Simulation summary

[r2SCAN+rVV10] Al1 Ca1 Ni2 O6 [C2]: formation energy per atom = -2.1 eV per atom
[r2SCAN+rVV10] IrTe [P63/mmc]: formation energy per atom = 0.1 eV per atom
[GGA-PBEsol] K1 O2 V1 [I-42d]: formation energy per atom = -2.0 eV per atom
[r²SCAN] B4 Co1 Th1 [P4/mmm]: formation energy per atom = -0.6 eV per atom
[HSEsol] In1 Mg1 P1 Te1 [Pmn21]: formation energy per atom = -0.6 eV per atom
[r2SCAN+U] I2 Ni3 O12 [P-3]: formation energy per atom = -0.5 eV per atom
[r2SCAN+U] Fe8 Mg1 Mn3 O16 [R3m]: formation energy per atom = -1.9 eV per atom
[r2SCAN+U] Co1 Lu4 Mn1 O8 [P2/m]: formation energy per atom = -3.1 eV per atom